Simulation summary

NaCu3Ru2S6 (space group C2/m), +3.38% shear strain between [100] and [010] / PET-OMat-S (machine-learned potential) / energy relative to the unstrained cell: -0.657 meV/atom / shear stress: 0.208 GPa
ordered Cd0.5Zn0.5F2, freestanding sheet, +3.6% uniaxial strain along a shortest lattice vector, other dimensions held / PET-OMat-S (machine-learned potential) / energy relative to the unstrained cell: 5.313 meV/atom / uniaxial stress, positive in tension: 1.414 N/m